DFT results

crystal & symmetry & system & method & remark & result \\
\hline
Sc$_{2}$Re & #166 & - & r2SCAN & - & formation energy from the elements -0.12 eV atom⁻¹ \\
CdSnAs2 & Pna21 & - & r²SCAN+rVV10 & - & V/N 28.0 Å^3/atom \\
AlPtBiSe₄ & P4/nmm, #129 & - & r²SCAN+rVV10 & - & density ρ 7.05 g cm⁻³; formation energy with respect to competing phases 333 meV per atom; crystal binding energy relative to isolated atoms 3.63 eV atom⁻¹; electronic DOS g(E$_{F}$) 0.19 per eV per atom \\
VMoCoAgZnSi & #1 & - & r2SCAN & - & density ρ 8.39 g cm⁻³; formation energy with respect to competing phases 105 meV per atom \\
CrHf$_{7}$N$_{4}$ & #6 & double counting: following, bands: pbesol, kelvin: 600 & PBEsol+DMFT at 600 K & - & magnetic-ion contribution to the states at the poorer edge of the DMFT gap (0 if there is no gap or a wide band sets it) 0.00 % \\
Zn$_{3}$BN$_{3}$ & #198 & - & r2SCAN & - & V/N 11.1 Å^3/atom \\
SrMo$_{2}$O$_{4}$ & #123 & - & r²SCAN+rVV10 & - & density ρ 6.66 g cm⁻³; formation energy with respect to competing phases 62 meV per atom; crystal binding energy relative to isolated atoms 5.99 eV atom⁻¹; electronic DOS g(E$_{F}$) 0.34 per eV per atom \\
AgSnF$_{6}$ & #2 & - & r2SCAN & - & formation energy from the elements -2.17 eV atom⁻¹ \\
ReMnGe$_{2}$ & #14 & - & r2SCAN & - & formation energy from the elements 0.02 eV atom⁻¹ \\
CoPd$_{6}$AuSe$_{4}$S$_{4}$ & #81 & - & PBEsol & the magnetic order is undecided & largest site-resolved magnetic moment 0.50 μ_B; saturation magnetisation μ_0M_s 0.00 T; absolute spin polarisation at the Fermi level 0.00 %; min(E$_{non}$-FM) − E$_{FM}$ -1 meV per magnetic atom \\
CaAuAs & P63/mmc & - & r²SCAN+rVV10 & - & V/N 22.0 Å^3/atom \\
LiBrF$_{4}$ & #129 & - & r2SCAN & - & calculated minimum direct energy gap 3.91 eV \\